compound, case, method, remark, result
clean tungsten (110) surface, "tris(methylcyclopentadienyl)yttrium adsorbed on a full inhibitor layer of (dimethylamino)trimethylsilane (bound by SiMe3(NMe2) → SiC5H14N* + ½ H2; 2.0 per nm²), 10 Pa gas pressure, 1.48 nm² cell", transition-state theory on rev-vdW-DF2//r2SCAN+rVV10, not checked against measurements; with estimated vibrations, "log₁₀ of the equilibrium fractional surface coverage of the undissociated molecule at 250 °C, reactions excluded -7.6"
amorphous RuO2 film on Ru(0001) bearing 3.8 OH/nm² (model of the native oxide on Ru), "H2 adsorbed on a full inhibitor layer of butanethiol (bound by BuSH + OH* → C4H9S* + H2O; 3.8 per nm²), 10 Pa gas pressure, 1.57 nm² cell", transition-state theory on r2SCAN+rVV10, this method missed its lab check on layers' densities and losses; a structure isn't fully relaxed; one patch of a glass that a learned potential made, "log₁₀ of the equilibrium fractional surface coverage of the undissociated molecule at 250 °C, reactions excluded -7.6"
amorphous HfO2 with 6.7 F per nm², "tricarbonyl(2,3-dimethylbutadiene)ruthenium adsorbed, 1.19 nm² cell, gas at 10 Pa", transition-state theory on optB88-vdW//r2SCAN+rVV10, not checked against measurements; one patch of a glass that a learned potential made; the slab has a lower form, "log₁₀ of the equilibrium fractional surface coverage of the undissociated molecule at 250 °C, reactions excluded -4.1"
clean cobalt (0001) surface, "tricarbonyl(cycloheptatriene)molybdenum adsorbed, 10 Pa gas pressure, 0.84 nm² cell", transition-state theory on optB88-vdW//r2SCAN+rVV10, not checked against measurements, "log₁₀ of the equilibrium fractional surface coverage of the undissociated molecule at 250 °C, reactions excluded 0.0"
amorphous Al2O3 with 7.2 OH per nm² after the reaction O-H* + Mo(PhEt)2 → O-Mo(PhEt)(PhEt·H)*, "H2 adsorbed, 10 Pa gas pressure, 2.22 nm² cell", transition-state theory on r2SCAN+rVV10, not checked against measurements; one patch of a glass that a learned potential made; the slab has a lower form, "log₁₀ of the equilibrium fractional surface coverage of the undissociated molecule at 250 °C, reactions excluded -7.6"
amorphous Ta2O5 with 4.7 OH per nm², "bis(cyclopentadienyl)dihydridomolybdenum adsorbed, 1.27 nm² cell, gas at 10 Pa", transition-state theory on HSE06-D3(BJ)//r2SCAN+rVV10, not checked against measurements; one patch of a glass that a learned potential made; the slab has a lower form, "log₁₀ of the equilibrium fractional surface coverage of the undissociated molecule at 250 °C, reactions excluded -0.1"
Si0.5Ge0.5(100)(2×1) at 1 ML H coverage (one H on each dimer atom), "(cyclopentadienyl)tris(dimethylamido)hafnium adsorbed, 10 Pa gas pressure, 1.22 nm² cell", transition-state theory on optB88-vdW//r2SCAN+rVV10, not checked against measurements; one random arrangement of the alloy, "log₁₀ of the equilibrium fractional surface coverage of the undissociated molecule at 250 °C, reactions excluded -7.5"
"β-Si3N4(0001) with 6.0 OH and 6.0 NH per nm², carrying the product of O-H* + Mo(NMe2)4 → O-Mo(NMe2)3* + HNMe2", "H2 adsorbed, 10 Pa gas pressure, 1.50 nm² cell", transition-state theory on HSE06-D3(BJ)//r2SCAN+rVV10, not checked against measurements; a bond of the adsorbed molecule is much longer than in the gas; the precursor's own reaction is doubtful; the slab has a lower form, "log₁₀ of the equilibrium fractional surface coverage of the undissociated molecule at 250 °C, reactions excluded -13.9"
"AlN(0001), with NH2 on three in four of the top Al atoms and NH3 on the rest, carrying the product of Ru(PhEt)(Et-chd) → Ru(PhEt)* + Et-chd", "H2 adsorbed, 10 Pa gas pressure, 1.00 nm² cell", transition-state theory on optB88-vdW//r2SCAN+rVV10, not checked against measurements; includes a rearrangement of the surface; the polar slab has an unscreened field; the precursor's own reaction is doubtful, "log₁₀ of the equilibrium fractional surface coverage of the undissociated molecule at 250 °C, reactions excluded -6.5"
clean copper (111) surface, "tricarbonyl(trimethylenemethane)ruthenium adsorbed on a full inhibitor layer of butyl(dimethylamino)dimethylsilane (bound by SiMe2(nBu)(NMe2) → SiC8H20N* + ½ H2; 1.3 per nm²), less one molecule per cell,, 10 Pa gas pressure, 1.48 nm² cell", transition-state theory on r2SCAN+rVV10, not checked against measurements; with estimated vibrations, "log₁₀ of the equilibrium fractional surface coverage of the undissociated molecule at 250 °C, reactions excluded -2.4"
clean ruthenium (0001) surface, "RuO4 adsorbed on a full inhibitor layer of 1-octanethiol (bound by OctSH → C8H17S* + ½ H2; 5.7 per nm²), 10 Pa gas pressure, 1.57 nm² cell", transition-state theory on rev-vdW-DF2//r2SCAN+rVV10, "not checked against measurements; it binds more strongly between the inhibitors; the adsorbed precursor is ionized, so this holds only at about one per cell; with estimated vibrations", "log₁₀ of the equilibrium fractional surface coverage of the undissociated molecule at 250 °C, reactions excluded -6.2"
amorphous MoO3 with 4.1 OH per nm² (a model of molybdenum's native oxide), "bis(ethylcyclopentadienyl)ruthenium adsorbed on a full inhibitor layer of bis(dimethylamino)dimethylsilane (bound by SiMe2(NMe2)2 + H* → SiC4H12N* + C2H7N; 2.0 per nm²), 1.46 nm² cell, gas at 10 Pa", transition-state theory on optB88-vdW//r2SCAN+rVV10, not checked against measurements; one patch of a glass that a learned potential made; with estimated vibrations, "log₁₀ of the equilibrium fractional surface coverage of the undissociated molecule at 250 °C, reactions excluded -5.5"
amorphous SiO2 with 4.1 OH per nm², "SiH2I2 adsorbed on a full inhibitor layer of (dimethylamino)trimethylsilane (bound by SiMe3(NMe2) + H* → SiC3H9* + C2H7N; 2.8 per nm²), less one molecule per cell,, 1.45 nm² cell, gas at 10 Pa", transition-state theory on rev-vdW-DF2//r2SCAN+rVV10, not checked against measurements; one patch of a glass that a learned potential made; the slab has a lower form; with estimated vibrations, "log₁₀ of the equilibrium fractional surface coverage of the undissociated molecule at 400 °C, reactions excluded -10.3"
"TiN(111), with a full layer of O in the places of the next N, and H on one O in three, carrying the product of O-H* + RuCpEt(CO)2 → O-RuEt(CO)2* + CpH", "H2 adsorbed, 10 Pa gas pressure, 0.93 nm² cell", transition-state theory on r2SCAN+rVV10, not checked against measurements; the precursor's own reaction is doubtful, "log₁₀ of the equilibrium fractional surface coverage of the undissociated molecule at 250 °C, reactions excluded -7.7"
clean iridium (111) surface, "HfCl4 adsorbed on a full inhibitor layer of aniline (bound by aniline → aniline*; 1.3 per nm²), 10 Pa gas pressure, 1.59 nm² cell", transition-state theory on optB88-vdW//r2SCAN+rVV10, not checked against measurements; with estimated vibrations, "log₁₀ of the equilibrium fractional surface coverage of the undissociated molecule at 250 °C, reactions excluded 0.0"
hydrogen-terminated silicon (110) surface with one H atom on each topmost Si, "MoCl5 adsorbed, 10 Pa gas pressure, 1.25 nm² cell", transition-state theory on r2SCAN+rVV10, not checked against measurements, "log₁₀ of the equilibrium fractional surface coverage of the undissociated molecule at 250 °C, reactions excluded -8.8"
"bare CoSi2(111), ending in a Si-Co-Si trilayer", "MoCl5 adsorbed on a full inhibitor layer of butanethiol (bound by BuSH → C4H9S* + H*; 3.6 per nm²), 1.10 nm² cell, gas at 10 Pa", transition-state theory on optB88-vdW//r2SCAN+rVV10, "not checked against measurements; each molecule is taken to wait as the bound ion; the adsorbed precursor is ionized, so this holds only at about one per cell; with estimated vibrations", "log₁₀ of the equilibrium fractional surface coverage of the undissociated molecule at 400 °C, reactions excluded -0.4"
clean molybdenum (110) surface, "H2 adsorbed on a full inhibitor layer of HCOOH (bound by HCOOH → CHO2* + ½ H2; 7.2 per nm²), 10 Pa gas pressure, 1.54 nm² cell", transition-state theory on optB88-vdW//r2SCAN+rVV10, r2SCAN+rVV10 missed its lab check on layers' densities and losses, "log₁₀ of the equilibrium fractional surface coverage of the undissociated molecule at 250 °C, reactions excluded -7.6"
wurtzite CoO(0001) with 5.7 bridging OH per nm² (a model of cobalt's native oxide), "tricarbonyl(cycloheptatriene)molybdenum adsorbed, 1.40 nm² cell, gas at 10 Pa", transition-state theory on optB88-vdW//r2SCAN+rVV10, not checked against measurements; includes a rearrangement of the surface; the adsorbed molecule has a nearly broken bond; this method nearly closes the oxide's gap, "log₁₀ of the equilibrium fractional surface coverage of the undissociated molecule at 250 °C, reactions excluded -0.6"
clean tantalum (110) surface, "MoCl5 adsorbed on a full inhibitor layer of aniline (bound by aniline → C6H6N* + ½ H2; 2.4 per nm²), 10 Pa gas pressure, 1.23 nm² cell", transition-state theory on r2SCAN+rVV10, "not checked against measurements; the adsorbed precursor is ionized, so this holds only at about one per cell; with estimated vibrations", "log₁₀ of the equilibrium fractional surface coverage of the undissociated molecule at 400 °C, reactions excluded 0.0"
hydroxylated wurtzite ZnO(0001) (5.6 bridging OH/nm²), "HfCl4 adsorbed on a full inhibitor layer of (dimethylamino)trimethylsilane (bound by SiMe3(NMe2) + H* → SiC3H9* + C2H7N; 2.8 per nm²), 10 Pa gas pressure, 1.44 nm² cell", transition-state theory on optB88-vdW//r2SCAN+rVV10, not checked against measurements; it binds more strongly between the inhibitors; rates may be too high at low temperature; the polar slab has an unscreened field; with estimated vibrations, "log₁₀ of the equilibrium fractional surface coverage of the undissociated molecule at 250 °C, reactions excluded -9.2"
"bare TaN(100), cubic phase, distorted", "pentakis(dimethylamido)tantalum adsorbed on a full inhibitor layer of bis(dimethylamino)dimethylsilane (bound by SiMe2(NMe2)2 → SiC4H12N* + C2H6N*; 1.3 per nm²), less one molecule per cell,, 10 Pa gas pressure, 1.54 nm² cell", transition-state theory on r2SCAN+rVV10, not checked against measurements; its electronic state is in doubt; the ideal slab's distortion is peculiar to this cell; with estimated vibrations, "log₁₀ of the equilibrium fractional surface coverage of the undissociated molecule at 250 °C, reactions excluded 0.0"